formula; symmetry; case; method; remark; result
La2Ba2Se5; Cmce, no. 64; T/K = 300; r2SCAN+rVV10; -; "lattice thermal conductivity 1.3 W/mK; lattice thermal conductivity without isotope scattering 1.3 W/mK; lattice thermal conductivity κL for 100 nm grains 1.1 W/mK; thermal diffusivity due to phonons 0.98 mm²/s; ρc_v 1.34 MJ/(m³ K); anharmonic phonon linewidth as a percentage of phonon frequency (weighted by heat capacity) 1.9"
orthorhombic ZnSb; -; hole carriers; r2SCAN with spin–orbit coupling; The undoped crystal's own electrons and holes change the coefficient by 10 μV/K or more up to 10¹⁹ per cm³ at 600 K and up to 10¹⁹ at 900 K, and the second set's often at heavier doping and lower temperature too. Those values, of which some even have their sign reversed, hang on the gap, and on giving electrons and holes the same relaxation time. r2SCAN usually makes a gap too narrow. HSE06 gives these bands a gap of 0.57 eV; "S (600 K, doping 1e+18 cm⁻³) 80 uV/K; S (600 K, doping 1e+19 cm⁻³) 252 uV/K; S (600 K, doping 1e+20 cm⁻³) 106 uV/K"